Computed values

orthorhombic Sr5YZn6 (No. 65) / r2SCAN meta-GGA / mean net atomic charge of Sr from Bader analysis 1.23 e / mean net atomic charge of Y from Bader analysis 1.44 e / mean net atomic charge of Zn from Bader analysis -1.26 e
LaEuPt2 (Amm2) / r2SCAN meta-GGA / La 5d electron count per atom (filled states) 2.0 / DOS-weighted average of E − E_F over occupied La 5d states -2.90 eV / La 4f electron count per atom (filled states) 0.2 / DOS-weighted average of E − E_F over occupied La 4f states -2.51 eV / Eu 5d electron count per atom (filled states) 1.6 / DOS-weighted average of E − E_F over occupied Eu 5d states -2.80 eV
monoclinic N6Ta3Zr (No. 11) / r2SCAN meta-GGA (remark: metallic, and in good metals electrons carry most of the heat) / B/G 1.96 / longitudinal sound velocity 6.75 km s⁻¹ / S-wave velocity V_S 3.72 km s⁻¹ / v_m 4.14 km s⁻¹ / θ_Debye 555 K / amorphous limit of the lattice thermal conductivity 1.6 W m⁻¹ K⁻¹
orthorhombic Mo2PtRh (No. 25) / r2SCAN meta-GGA (remark: metallic, and in good metals electrons carry most of the heat) / electronic part of the thermal conductivity at 300 K derived from the electrical resistivity via the W–F law 63 W m⁻¹ K⁻¹ / B/G 1.83 / longitudinal sound velocity 6.08 km s⁻¹ / S-wave velocity V_S 3.42 km s⁻¹ / v_m 3.80 km s⁻¹ / θ_Debye 461 K / amorphous limit of the lattice thermal conductivity 1.2 W m⁻¹ K⁻¹
monoclinic Mg2Pd4Sr3 (No. 12) / r2SCAN meta-GGA / L* (CIELAB colour) 76 / CIELAB a* 3 / color parameter b* 7 / chroma (C*_ab) 8
tetragonal PPdS4Tl (No. 140) / HSE06 hybrid DFT / calculated direct gap E_g^dir 2.33 eV / calculated band gap including spin-orbit coupling 1.89 eV / calculated SOC-corrected minimum direct gap 2.29 eV
monoclinic Mg2Na3S6U (No. 12) / r2SCAN shifted to the HSE06 gap / long-wavelength refractive index 2.19 / high-frequency dielectric constant ε_∞ 4.78 / index of refraction n for 589 nm light 2.29 / birefringence Δn at long wavelengths 0.099 / birefringence Δn at 589 nm 0.126 / Abbe number V_d 15
trigonal BiCaI6Tl (No. 149) / r2SCAN+rVV10 / zz component of the Tl electric-field-gradient tensor in its principal axis system 0.097 ×10²¹ V/m² / electric field gradient asymmetry η at the thallium nucleus 0.00 / zz component of the Ca electric-field-gradient tensor in its principal axis system 0.041 ×10²¹ V/m² / electric field gradient asymmetry η at the calcium nucleus 0.00 / abs(C_Q) for Ca 0.040 MHz / highest Ca NQR frequency 0.009 MHz
triclinic As2F12Pd (No. 2) / r2SCAN+rVV10 / electron mass parallel to the a-axis 2.5 m0 / electron effective mass m_e* at 25° to [01−1] 49 m0
tetragonal Al2Fe2IrMn2Pt (No. 115) / r2SCAN meta-GGA / ε″ (interband, 0.5 eV) 45 / ε″ (interband, 0.75 eV) 40 / ε″ (interband, 1 eV) 27 / ε″ (interband, 1.25 eV) 26 / ε″ (interband, 1.5 eV) 30 / ε″ (interband, 2 eV) 25
Sr5Ca (Amm2) / r2SCAN meta-GGA / heat of formation -0.03 eV/atom
La6Zn5Sb (Cmmm) / r2SCAN meta-GGA / Sb 5s electron count per atom (filled states) 1.5 / DOS-weighted average of E − E_F over occupied Sb 5s states -9.34 eV / Sb 5p electron count per atom (filled states) 3.6 / DOS-weighted average of E − E_F over occupied Sb 5p states -2.53 eV